Simulation summary

Task: estimate the LDA result for the (11-20) surface of Cu2InScO4 (space group P-3m1) (8.1 Å film).
Answer: conduction band minimum below the vacuum level 4.1 eV

Task: estimate the rev-vdW-DF2 result for the (110) surface of TiPtSi (space group F-43m) (10.4 Å film).
Answer: conduction band minimum below the vacuum level 4.2 eV

Q: What does HSE06 give for a sheet of Sb2Te3 (space group R-3m) (2 layers)?
A: The conduction band minimum below the vacuum level is 4.2 eV.

Q: What does PBEsol+D3(BJ) give for the CdAs (010) surface (space group Pbca) (11.7 Å slab)?
A: The conduction band minimum below the vacuum level is 4.2 eV.

Q: What does PBEsol give for the alpha-GeTe (11-20) surface (10.4 Å slab)?
A: The conduction band minimum below the vacuum level is 4.3 eV.
In the lab, GeTe (R3m) shows an electron affinity of 4.2 eV (2e+20 carriers per cm³, from Al-Al2O3-GeTe junction, tunnelling).

Q: What does revPBE+D3(BJ) give for a 2D slab of ordered GaTe$_{0.5}$Se$_{0.5}$ (space group R3m) (3-layer) (remark: doubtful)?
A: The conduction band minimum below the vacuum level is 3.7 eV.

Q: What does LAK give for the KSbO$_{2}$ (001) surface (space group C2/c) (6.9 Å slab)?
A: The conduction band minimum below the vacuum level is 2.3 eV.

Q: What does PBEsol give for the Ga$_{3}$As$_{2}$Sb (11-20) surface (space group P3m1) (4.1 Å slab)?
A: The conduction band minimum below the vacuum level is 3.8 eV.

Q: What does RPBE give for the (11-20) surface of GaAlN2 (space group P3m1) (6.3 Å film)?
A: The conduction band minimum below the vacuum level is 3.5 eV.

Task: estimate the PBE result for a (11-20)-oriented slab of ordered In$_{0.5}$Al$_{0.5}$N (ca. 8 Å thick, in the ordered crystal's own setting).
Answer: conduction band minimum below the vacuum level 4.0 eV

Q: What does r²SCAN give for the wolframite InTaO$_{4}$ (010) surface (17.4 Å slab)?
A: The conduction band minimum below the vacuum level is 3.5 eV.

Task: estimate the HSE06@PBE result for the ordered Na$_{0.5}$Li$_{0.5}$S (010) surface (space group C2/m) (4.6 Å slab).
Answer: conduction band minimum below the vacuum level 2.9 eV

Q: What does HSE06@PBE give for the (100) surface of GeSi5 (space group I-4m2) (7.7 Å film, hydrogen-capped)?
A: The conduction band minimum below the vacuum level is 3.2 eV.

Task: estimate the HSE06 result for the zinc blende GaSb (110) surface (space group F-43m) (6.6 Å slab).
Answer: conduction band minimum below the vacuum level 4.3 eV
Experiment gives the (110) surface of GaSb (F-43m) an electron affinity of 4.06 eV (single crystal, (110) face, photoelectric threshold minus gap).

Q: What does HSE03 give for the (11-20) surface of CdZnS2 (space group R3m) (6.0 Å film)?
A: The conduction band minimum below the vacuum level is 3.7 eV.

Q: What does HSE06@PBE give for the (001) surface of Ruddlesden-Popper Ba2PbO4 (space group I4/mmm) (20.1 Å film)?
A: The conduction band minimum below the vacuum level is 2.8 eV.

Q: What does HSE06 give for a sheet of Cd2AsBr (space group R3m) (1 layer) (remark: doubtful)?
A: The conduction band minimum below the vacuum level is 4.2 eV.

Task: estimate the PBE0@PBE result for a 2D slab of rhombohedral BiI$_{3}$ (space group R-3) (2-layer).
Answer: conduction band minimum below the vacuum level 3.4 eV

Q: What does PBEsol give for a 2D slab of Bi$_{3}$SbO$_{4}$Br$_{4}$ (remark: doubtful)?
A: The conduction band minimum below the vacuum level is 4.7 eV.

Task: estimate the r²SCAN result for the tetragonal BaO$_{2}$ (001) surface (6.8 Å slab).
Answer: conduction band minimum below the vacuum level 1.6 eV

Q: What does r2SCAN+rVV10 give for the polar orthorhombic ZrO$_{2}$ (100) surface (5.3 Å slab) (remark: doubtful: the cells may differ in a second way, such as a distortion that only some of them made, so their differences needn't come from the stated change)?
A: The conduction band minimum below the vacuum level is 3.5 eV.
In experiments on ZrO2 (phase not stated), the electron affinity is 2.5 eV.

Task: estimate the HSE06@PBE result for the Li$_{3}$AgCl$_{3}$Br (100) surface (space group I4mm) (5.2 Å slab).
Answer: conduction band minimum below the vacuum level 2.8 eV

Task: estimate the PBEsol result for the (010) surface of TaVO5 (space group P21/m) (9.3 Å film).
Answer: conduction band minimum below the vacuum level 5.3 eV

Task: estimate the PBEsol result for the ordered Mg$_{0.75}$Zn$_{0.25}$O (11-20) surface (space group R-3m) (7.5 Å slab).
Answer: conduction band minimum below the vacuum level 3.3 eV